gas-phase dissociative electron attachment e⁻ + B(tBu)Cl2 → B(tBu)Cl⁻ + Cl by CCSD(T)//ωB97X-D3(BJ) (remark: not checked against measurements) -> 0 K thermochemical threshold energy 4.38 eV
electron-induced heterolytic cleavage WF₆ → WF₅⁺ + F⁻ in the gas phase by PBE0-D3(BJ)//ωB97X-D3(BJ) (remark: not checked against measurements) -> 0 K thermochemical threshold energy 10.74 eV